Computed values

| Formula | Space group | Case | Functional | Result | experimental value |
|---|---|---|---|---|---|
| Cs3Co3FeO8 | P-4 | - | r2SCAN+U | maximum on-site magnetic moment 3.58 Bohr magnetons; magnetic polarization J 0.08 T; energy advantage of parallel spin alignment over the best alternative arrangement -415.3 meV per magnetic atom | - |
| CrSiTe3 | #148 | - | r²SCAN | E_f -0.34 eV/atom | - |
| HgO3Ta | #148 | - | r2SCAN+U | crystallographic density Dx 6.70 g/cm³; ΔE vs. competing phases 77 meV/atom | - |
| CoMnS2 | #160 | - | r2SCAN+rVV10 | E_f -0.67 eV/atom | - |
| Ag6Cs12F19 | #11 | - | r²SCAN | E_f -2.27 eV/atom | - |
| UNb3 | Fm-3m | - | r²SCAN | volume 18.9 Å3/atom | - |
| ThPtGe | I41md | - | r²SCAN | crystallographic density Dx 12.51 g/cm³; ΔE vs. competing phases 27 meV/atom; cohesive energy 6.34 eV/atom; electronic DOS g(EF) 0.67 per eV per atom | - |
| Cs2MgSn4 | #216 | - | r²SCAN | theoretical VBM–CBM gap 1.02 eV | - |
| AuCuLi2O4 | #136 | - | DD-r2SCANH with spin-orbit coupling | theoretical VBM–CBM gap 2.44 eV | - |
| Al4GdLu | #216 | - | r²SCAN | E_f -0.55 eV/atom | - |
| Ba4BiO12Pb3 | #10 | - | r²SCAN | crystallographic density Dx 8.17 g/cm³; ΔE vs. competing phases -2 meV/atom; cohesive energy 4.60 eV/atom; electronic DOS g(EF) 0.05 per eV per atom | BaPb0.75Bi0.25O3 (alloy, I4/mcm): density = 8.24 g/cm³ |
| ScSiTe3 | #148 | - | r2SCAN+rVV10 | volume 30.5 Å3/atom | - |
| FeLiN | #62 | - | r2SCAN+rVV10 | maximum on-site magnetic moment 2.70 Bohr magnetons; magnetic polarization J 0.00 T; energy advantage of parallel spin alignment over the best alternative arrangement -422.6 meV per magnetic atom | - |
| CdNa2Se2 | #10 | - | r2SCAN+rVV10 | volume 24.9 Å3/atom | - |
| TbCr2Si2 | I4/mmm | no spin | PBE | crystallographic density Dx 6.69 g/cm³; electronic DOS g(EF) 1.38 per eV per atom | - |
| tetradymite-type Bi2Te2Se | R-3m | - | r2SCAN+rVV10 | magnetic moment 0.00 μB/atom | - |
| InSrTe3Tl3 | #42 | - | r2SCAN+rVV10 | E_f -0.73 eV/atom | - |
| CGe2N4 | #7 | - | r²SCAN | magnetic moment 0.00 μB/atom | - |
| NaCoO2 | Pna21 | - | a study of an altermagnet's splitting in HSE06 (with r2SCAN+U's k-mesh correction) | average altermagnetic spin splitting (HSE06) 0.031 eV | - |
| CoFeFrO4 | #216 | - | r2SCAN+U | volume 20.5 Å3/atom | - |
| Co3Fe2O8Ti | #166 | - | r2SCAN+U | magnetic moment 0.07 μB/atom | - |
| LaOSe2V | #12 | - | r2SCAN+rVV10 | E_f -2.25 eV/atom | - |
| B2Be6Se9 | #157 | - | r²SCAN | modulus of rigidity (G) 55 GPa; modulus of elasticity 133 GPa | - |
| B2O3 | #1 | - | r²SCAN | theoretical VBM–CBM gap 9.25 eV | B2O3 (α, hexagonal, P3121): band gap = 9.0 eV |
| COV2 | #166 | - | PBE | E_f -1.16 eV/atom | - |
| cubic perovskite CaCsF3 | #221 | - | r²SCAN | volume 18.4 Å3/atom | - |
| Cu2LiP2Y | #164 | - | r²SCAN | incompressibility 94 GPa | - |
| Ba3S8V2 | #166 | treated as non-magnetic | PBE | volume 26.6 Å3/atom | - |
| BaNiO5Yb2 | #71 | - | r2SCAN+U | magnetic moment 0.00 μB/atom | - |
| NSnV3 | #167 | - | r²SCAN | magnetic moment 0.00 μB/atom | - |
| Al2BeGeO6 | #4 | - | r²SCAN | crystallographic density Dx 4.52 g/cm³; ΔE vs. competing phases 11 meV/atom; cohesive energy 5.99 eV/atom | - |
| As3GaGe2 | #160 | - | r2SCAN+D4 | volume 22.8 Å3/atom | - |